crystal; system; theory; remark; log10(r_net / s⁻¹) per site at 150 °C, competing reactions neglected; log10(r_net / s⁻¹) per site at 250 °C, competing reactions neglected; log10(r_net / s⁻¹) per site at 350 °C, competing reactions neglected
adsorbate-free amorphous HfO2; "reaction Hf(NMe2)4 → Hf(NMe2)3* + NMe2* (Hf(NMe2)4 = tetrakis(dimethylamido)hafnium) at a full inhibitor layer of butanethiol (bound by BuSH → C4H9S* + H*; 0.8 per nm²), 1.19 nm² supercell, gas pressure 10 Pa"; transition-state theory on rev-vdW-DF2//r2SCAN+rVV10; "not checked against measurements; an unconfirmed saddle; one patch of a glass that a learned potential made; the product can fall back, so it assumes a further step that takes 1 s; with estimated vibrations"; -9.3; -7.4; -6.1